Computed values

Y4Pt4GaSn [P4/mbm, No. 127] by OFR2 (remark: doubtful: it includes the strain energy of another functional's geometry) -> energy relative to the P4/m order -0.825 meV/atom